First-principles data

Compound; Case; Method; Remark; Closest H···O contact, H of the molecule to O of the surface [Å]; Vertical distance of the precursor's Ru above the undisturbed layer's highest heavy atom [Å]; Bader net charge of the adsorbate [e]
amorphous SiO2 surface with an OH density of 4.1 nm⁻²; "bis(ethylcyclopentadienyl)ruthenium adsorbed on a full inhibitor layer of 1,2,4-triazole (bound by triazole + OH* → C2H2N3* + H2O; 3.4 per nm²), less one molecule per cell,, 1.45 nm² periodic slab model"; r2SCAN+rVV10; "one patch of a glass that a learned potential made; the slab has a lower form"; 2.33; 1.0; 0.02